Compound & Theory & Remark & Energy change on exchange with a surface atom [eV] \\
\hline
one Al adatom on the Cu(110) surface biaxially compressed by 1.5% & r2SCAN+rVV10 & - & -0.078 \\
single Co adatom on Ta(110) with 0.25 ML Mg substituted into the top layer & r2SCAN+rVV10 & functionals disagree on its spin; the added element's arrangement is assumed & -1.399 \\
one Ir atom adsorbed on the Au(111) slab with an applied equibiaxial tensile strain of 1.5% & r2SCAN+rVV10 & functionals disagree on its spin & -1.436 \\
W adatom on pseudomorphic 2 ML Pt/Ir(111) & r2SCAN+rVV10 & the added element's arrangement is assumed & -2.307 \\
single W adatom on the Mo(211) surface & r2SCAN+rVV10 & the adatom is metastable, as it's lower once it enters or rearranges the surface; the slab's magnetism may be an artefact & -0.344 \\